DFT results

## CdZnO2 (space group Cm), Cm order with 50% unlike pairs
GGA-PBEsol results
energy relative to the Cm order with 58% unlike pairs: 21.66 meV/atom

## monoclinic GaInSb2 (space group Cm, No. 8), Cm site ordering, fraction of unlike pairs = 54%
revPBE results
remark: doubtful: it includes the strain energy of another functional's geometry
energy relative to the Cm order with 58% unlike pairs: 4.366 meV/atom

## monoclinic ZnMgTe2 (space group Cm, No. 8)
GGA-PBEsol results
remark: doubtful: it includes the strain energy of another functional's geometry
energy relative to the Cm order with 58% unlike pairs: 8.026 meV/atom

## monoclinic Hf4Se3S5 (space group Cm, No. 8), Cm site ordering, fraction of unlike pairs = 50%
PET-OMAD-S (machine-learned potential) results
remark: doubtful: it includes the strain energy of another functional's geometry
energy relative to the Cm order with 58% unlike pairs: -0.626 meV/atom

## trigonal Sn4Se5S3 (space group P3m1, No. 156)
vdW-DF-C09 results
remark: doubtful: it includes the strain energy of another functional's geometry
energy relative to the Cm order with 58% unlike pairs: 2.459 meV/atom